Crystal, Case, Method, Remark, Change in adsorption energy relative to the clean surface (positive = weaker binding) [eV]
SiH₃ on Mo(110) in the presence of preadsorbed acac (2.3 ligands/nm²), "1.75 nm² cell, acac: acetylacetonate", optB88-vdW//rev-vdW-DF2, the same calculation in rev-vdW-DF2 missed its lab check on clean surfaces; the layer has a lower arrangement that the search missed; the clean surface's cell may differ in width, 0.29